hydroxylated (101) face of α-cristobalite SiO₂ with 4.9 OH nm⁻² present as single silanols, band of the Hf-O stretch of O bonded to C and Hf (the lower in wavenumber of 2 such; one mode per cell) at the reacting site after the step O-H* + Hf(OEt)4 → O-Hf(OEt)3* + EtOH, 1.6 nm² cell
functional: GGA-PBEsol
remark: such values missed their lab check in r2SCAN+rVV10; the product may have lower forms
vibrational frequency in the harmonic approximation: 514 cm^-1

hydroxylated monoclinic ZrO2(-111), with 4.5 bridging OH per nm², band of the Hf-Cl stretch of Cl bonded to Hf (one mode per cell) at the reacting site before the step O-H* + O-HfCl3* → (O)2HfCl2* + HCl (earlier: HfCl4 binds at O-H and loses Cl as HCl), 1.3 nm² cell
functional: r²SCAN+rVV10
remark: such values missed their lab check in r2SCAN+rVV10; less sure, as it couples to atoms that were held
vibrational frequency in the harmonic approximation: 343 cm^-1
harmonic vibrational frequency upon H-to-D isotopic substitution: 341 cm^-1

aluminum nitride (AlN), (Nᵢ–Nᵢ) defect complex, charge -1, C1 symmetry, local vibrational mode: the 2nd highest of 3 found about its light atoms, mainly a stretch of N-N
functional: HSE06 at r²SCAN's lattice
remark: the defect has a further local mode, which wasn't calculated
vibrational frequency in the harmonic approximation: 1178 cm^-1

wurtzite GaN (space group P63mc), interstitial Li, charge +1, C3v symmetry, local vibrational mode: the 2nd highest of 2, in a phonon gap
functional: HSE06 at r²SCAN's lattice
remark: its lab check passed, but had no case like this
vibrational frequency in the harmonic approximation: 489 cm^-1

2×1-reconstructed (100) face of germanium with each row consisting of identically oriented SH–Ge–Ge–H dimers, loss peak (mostly the Ge-H stretch of GeH bonded to three Ge) in the infrared difference spectrum (after less before, reacting groups only, field normal to the surface, 20 cm-1 line width) of the step S-H* + MoO2Cl2 → S-MoO2Cl* + HCl, 1.3 nm² cell
functional: r²SCAN+rVV10
remark: the product may have lower forms
vibrational frequency in the harmonic approximation: 2056 cm^-1

amorphous InGaZnO₄ surface with 6.9 OH groups per nm², gain peak (mostly the O-H stretch of OH bonded to Ga) in the infrared difference spectrum (after less before, reacting groups only, field normal to the surface, 20 cm-1 line width) of the step O-Si(SiCl3)Cl2* + H2O → O-Si(SiCl3)Cl(OH)* + HCl (earlier: Si2Cl6 binds at O-H and loses Cl as HCl; SiCl3 = trichlorosilyl), 1.2 nm² cell
functional: r²SCAN+rVV10
remark: such values missed their lab check in r2SCAN+rVV10; one small patch, and a learned potential made the glass; the product may have lower forms
vibrational frequency in the harmonic approximation: 3781 cm^-1

Si(110) with adsorbed H covering the rest of the surface, band of the Si-H stretch of SiH bonded to three Si (the lower in wavenumber of 2 such; one mode per cell) at the reacting site after the step GaCl3(g) → GaCl2* + Cl* (at two bonded surface atoms (bare Si and bare Si)), 1.3 nm² cell
functional: GGA-PBEsol
remark: the product may have lower forms
vibrational frequency in the harmonic approximation: 2050 cm^-1

cubic Y2O3 (space group Ia-3), N on O's site next to Si on Y's site, charge -2, C1 symmetry, local vibrational mode: the 3rd highest of 3, mainly a stretch of O-Si
functional: RPBE at r²SCAN's lattice
remark: its lab check passed, but had no case like this
vibrational frequency in the harmonic approximation: 649 cm^-1

bare Mo(110), band of the O-H stretch of OH bonded to three Mo (one mode per cell) at the reacting site before the step OH* → O* + H* (earlier: OH is adsorbed alone), 1.1 nm² cell
functional: r²SCAN+rVV10
remark: such values missed their lab check in r2SCAN+rVV10
vibrational frequency in the harmonic approximation: 3749 cm^-1
Morse-estimated fundamental ν_01: 3549 cm^-1
harmonic vibrational frequency upon H-to-D isotopic substitution: 2731 cm^-1

hydroxylated m-HfO₂(1̄11) (2.3 terminal OH and 2.3 μ-OH per nm²), band of the torsion of OH bonded to Hf (mixed with the motion of the slab's own bonds; one mode per cell) at the reacting site before the step O-H* + TiCl4 → O-TiCl3* + HCl, 1.3 nm² cell
functional: GGA-PBEsol
remark: such values missed their lab check in r2SCAN+rVV10; less sure, as it couples to atoms that were held
vibrational frequency in the harmonic approximation: 553 cm^-1

diamond (carbon), (Sn_C–Cᵢ) defect complex, charge -2, Cs symmetry, local vibrational mode: the 2nd highest of 6 found about its light atoms
functional: r²SCAN
remark: the defect has a further local mode, which wasn't calculated
vibrational frequency in the harmonic approximation: 1652 cm^-1
ω_harm (¹²C → ¹³C at the defect's C): 1615 cm^-1

4H-SiC (space group P63mc), Mg on Si's site, 4H polytype, charge -1, nearly C3v symmetry, local vibrational mode: the 2nd highest of 4, mostly of atoms other than the defect's Mg, in a phonon gap
functional: HSE06 at r²SCAN's lattice
remark: its lab check passed, but had no case like this
harmonic frequency calculated in the 96-atom host supercell with one k-point: 700 cm^-1

(0001) surface of β-Si₃N₄ bearing 6.0 NH₂ and 6.0 NH per square nanometer, band of the Hf-N stretch of NH2 bonded to Hf (one mode per cell) at the reacting site before the step N-Hf(NH2)(NEtMe)2* + NH3 → N-Hf(NH2)2(NEtMe)* + HNEtMe (earlier: Hf(NEtMe)4 binds at N-H and loses NEtMe as HNEtMe, then NH3 replaces the grafted group's NEtMe with NH2, releasing HNEtMe), 1.5 nm² cell
functional: GGA-PBEsol
remark: such values missed their lab check in r2SCAN+rVV10; less sure, as it couples to atoms that were held
vibrational frequency in the harmonic approximation: 520 cm^-1

bare Ir(111), band of the antisymmetric N-C stretch of CH3 bonded to N (the highest in wavenumber of 3 such; one mode per cell) at the reacting site after the step Ti(NMe2)4 → Ti(NMe2)3* + NMe2*, 1.0 nm² cell
functional: GGA-PBEsol
remark: such values missed their lab check in r2SCAN+rVV10; the product may have lower forms
vibrational frequency in the harmonic approximation: 1169 cm^-1

Ru(0001) (clean), band of the C-C stretch of CH3 bonded to C (one mode per cell) at the reacting site before the step Et* → CH2=CH2* + H* (earlier: Et is adsorbed alone), 1.0 nm² cell
functional: rev-vdW-DF2
remark: such values missed their lab check in r2SCAN+rVV10
vibrational frequency in the harmonic approximation: 943 cm^-1

alpha-aluminum oxide, (C_O–N_O) defect complex, charge +1, C1 symmetry, local vibrational mode: the only one, mainly a stretch of N-C
functional: PBEsol at r²SCAN's lattice
remark: its lab check passed, but had no case like this; the ground state's spin is unsure
vibrational frequency in the harmonic approximation: 1226 cm^-1

pristine (010) face of beta-Ga₂O₃, band of the umbrella of CH3 bonded to N (mixed with the antisymmetric deformation of CH3 bonded to Si; 2 modes per cell) at the reacting site after the step SiMe3(NMe2) → SiMe3* + NMe2*, 1.4 nm² cell
functional: rev-vdW-DF2
remark: such values missed their lab check in r2SCAN+rVV10; the product may have lower forms
intensity-weighted mean harmonic frequency: 1417 cm^-1

Rh(111) (clean), band of the antisymmetric C-H stretch of CH3 bonded to N (2 modes per cell) at the reacting site before the step NMe2* + H* → HNMe2 (earlier: HNMe2 dissociates at a bond to H), 1.0 nm² cell
functional: rev-vdW-DF2
remark: such values missed their lab check in r2SCAN+rVV10
intensity-weighted mean harmonic frequency: 2961 cm^-1

HfZrO4 (space group Pc), N on O's site next to Y on Zr's site, polar orthorhombic phase, Hf and Zr in alternate (001) planes, charge +1, at a 3-fold site of O, C1 symmetry, local vibrational mode: the only one, mainly a stretch of O-N
functional: RPBE at r²SCAN's lattice
remark: its lab check passed, but had no case like this
vibrational frequency in the harmonic approximation: 1022 cm^-1